First-principles data

Cu diffusion along the Σ7 (321)[-111] symmetric tilt grain boundary in fcc Rh
functional: r²SCAN
remark: this method missed its lab check; may depend on the cell's width
activation energy in the easiest direction minus the bulk value: -1.54 eV
activation energy in the easiest direction minus the bulk value, plus the segregation energy: -1.73 eV